First-principles data

| formula | space group | system | theory | result |
|---|---|---|---|---|
| Cs2Rb2KTlCd2Ga2Se8 | #4 | - | DFT-r2SCAN | E_form -1.1 eV per atom |
| GaAlSi2Se2 | P-3m1 | temperature: 300 | r2SCAN+D4 | κ_L along c at 300 K (r2SCAN-BTE) 0.94 W m⁻¹ K⁻¹ |